{"formula": "a-Al2O3-B2O3-SiO2 (molar ratio 25.6:24.8:49.6)", "xc": "r²SCAN", "remark": "a learned potential made the glass", "ε(0)": 4.886}
{"formula": "a-Ge50Se27Te18Sb5", "xc": "r²SCAN", "remark": "a learned potential made the glass", "ε(0)": 24.912}
{"formula": "a-S40Te29Se16Ge15", "xc": "r2SCAN+rVV10", "remark": "a learned potential made the glass", "static permittivity ε_s": 14.9}
{"formula": "a-Ge38Se34As28", "xc": "r²SCAN", "remark": "a learned potential made the glass", "ε(0)": 17.367}
{"formula": "a-Al2O3-GeO2-MgO-SiO2 (molar ratio 29.9:31.2:24.7:14.3)", "xc": "r²SCAN", "remark": "a learned potential made the glass", "ε(0)": 8.398}
{"formula": "amorphous Sn55Zn45 oxide", "xc": "r²SCAN", "remark": "a learned potential made the glass", "ε(0)": 15.260}
{"formula": "a-ZnO-Ga2O3-In2O3-ZrO2 (molar ratio 40.3:19.5:14.8:25.5)", "xc": "r²SCAN", "remark": "a learned potential made the glass", "ε(0)": 15.319}
{"formula": "a-Se59Sb41", "xc": "r²SCAN", "remark": "a learned potential made the glass", "ε(0)": 28.809}
{"formula": "a-Ge40S34Se26", "xc": "r²SCAN", "remark": "a learned potential made the glass", "ε(0)": 11.510}
{"formula": "a-SnO2-ZnO-Ga2O3 (molar ratio 58.2:36:5.8)", "xc": "r²SCAN", "remark": "a learned potential made the glass", "ε(0)": 13.949}
{"formula": "a-ZnO-Ga2O3-In2O3-Al2O3 (molar ratio 56.1:22.3:18:3.6)", "xc": "r²SCAN", "remark": "a learned potential made the glass", "ε(0)": 12.972}
{"formula": "a-Al2O3-HfO2-SiO2-Sc2O3 (molar ratio 20.4:39.5:33.1:7)", "xc": "r²SCAN", "remark": "a learned potential made the glass", "ε(0)": 10.738}